Computed values

formula & symmetry & case & functional & remark & result \\
\hline
4H-SiC & P63mc & Nb on C's site, 4H polytype, quasi-cubic (k) C site, charge +2, 1 unpaired electron, Nb relaxed off the site & HSE06 & from a small supercell, whose images affect the defect strongly & minimum principal value of the onsite force-constant tensor Φ$_{ii}$ of the niobium atom 16.9 eV/Å²; on-site IFC of Nb (intermediate axis) 21.6 eV/Å²; on-site force constant of Nb along the stiffest direction 36.1 eV/Å² \\
amorphous WO$_{3}$ with an OH density of 4.1 nm⁻², as a model of native W oxide & - & reaction aniline → C6H7N(H)* (in which the surface's O-H bond parts, with what it took from the surface in brackets), 1.46 nm² supercell, gas pressure 10 Pa & transition-state theory on optB88-vdW//r2SCAN+rVV10 & r2SCAN+rVV10 missed its lab check on sticking probabilities; no saddle was found; one patch of a glass that a learned potential made; the product can fall back, so it assumes a further step that takes 1 s & log10 of the site-normalized net reaction rate in s⁻¹ at 150 °C, with competing channels neglected 2.1; log10 of the site-normalized net reaction rate in s⁻¹ at 250 °C, with competing channels neglected -0.9; log10 of the site-normalized net reaction rate in s⁻¹ at 350 °C, with competing channels neglected -3.0; log10 of the site-normalized net reaction rate in s⁻¹ at 450 °C, with competing channels neglected -4.4 \\